Computed values

Q: What does r2SCAN give for amorphous Hf57Ba43 oxide (remark: a learned potential made the glass)?
A: The DC dielectric constant is 15.475.

Task: estimate the r2SCAN result for B31Co56W13 amorphous alloy (remark: a learned potential made the glass).
Answer: material density 10.301 g/cc, mean coordination 11.76, mean bond length ⟨d⟩ 2.395 Å and formation energy per atom 0.015 eV atom⁻¹

Q: What does r²SCAN+rVV10 give for a-ZrAlHfOxNy (Zr:Al:Hf = 42:30:28, O:N = 90:10) (remark: a learned potential made the glass)?
A: The material density is 6.28 g/cc.

Task: estimate the r²SCAN+rVV10 result for a-Ga0.65Zn0.35O1.325 (remark: a learned potential made the glass).
Answer: Cahill-Watson-Pohl minimum thermal conductivity at T = 300 K 0.99 W m⁻¹ K⁻¹, high-temperature limit of the Cahill-Pohl minimum thermal conductivity 1.1 W m⁻¹ K⁻¹, longitudinal acoustic velocity 5.37 km/s and transverse sound velocity 2.68 km/s

Task: estimate the r²SCAN+rVV10 result for amorphous As19S73Te8 (remark: a learned potential made the glass).
Answer: material density 2.90 g/cc

Task: estimate the r²SCAN+rVV10 result for a-Sn0.7Zn0.3O1.7 (remark: a learned potential made the glass).
Answer: Cahill-Watson-Pohl minimum thermal conductivity at T = 300 K 0.99 W m⁻¹ K⁻¹, high-temperature limit of the Cahill-Pohl minimum thermal conductivity 1.1 W m⁻¹ K⁻¹, longitudinal acoustic velocity 5.38 km/s and transverse sound velocity 2.77 km/s

Q: What does r²SCAN+rVV10 give for a-In0.34Sn0.34Zn0.32O1.51 (remark: a learned potential made the glass)?
A: The specific heat capacity in the harmonic approximation at 100 K is 0.176 J/g·K, the specific heat capacity in the harmonic approximation at 150 K is 0.255 J/g·K, the specific heat capacity in the harmonic approximation at 200 K is 0.317 J/g·K, the specific heat capacity in the harmonic approximation at 250 K is 0.361 J/g·K, the specific heat capacity in the harmonic approximation at 300 K is 0.393 J/g·K and the specific heat capacity in the harmonic approximation at 400 K is 0.433 J/g·K.

Q: What does r2SCAN give for amorphous Al50Si50 oxide (remark: a learned potential made the glass)?
A: The formation energy per atom is -2.982 eV atom⁻¹.